At the DFT-r2SCAN level, the (02-21) surface of Mg3V2O8 [R-3m] shows an ionization potential of 7.75 eV.
According to r2SCAN+rVV10, B2 RbBr has an elastic shear modulus of 12 GPa and a modulus of elasticity in tension of 30 GPa. Experimentally, RbBr (Fm-3m) has a shear modulus of 6.5 GPa (polycrystal, 298 K). Experimentally, RbBr (NaCl structure, Fm-3m) has a Young's modulus of 16.71 GPa (polycrystal, 298 K, Voigt-Reuss-Hill average of single-crystal constants, from single-crystal elastic constants).
At the DFT-r2SCAN level, the (201) surface of Ru2TbP [No. 62] shows a surface energy per unit area of 1.68 J m⁻².
At the derived from HSE06, and from the study of doping limits (r2SCAN, against HSE06's band edges) level, MgLi2GeSe4 [No. 121] shows a Fermi energy range ΔEF between the two doping limits of 0.84 eV.
At the r2SCAN+rVV10 level, the (11-20) surface of GaInS3 [No. 160] shows a surface energy per unit area of 0.59 J m⁻².
At the r2SCAN+U level, VCrLiO4 [No. 74] shows an elastic shear modulus of 68 GPa and a modulus of elasticity in tension of 174 GPa.
At the DFT-r2SCAN level, the (20-21) surface of Fe2P-type FeMnP shows a surface energy per unit area of 1.74 J m⁻².
According to HSE06 with spin-orbit coupling where it matters, averaged at 300 K, over all directions, PoO2 [No. 225] has a direction-averaged hole mass from HSE06 of 1.07 m_0.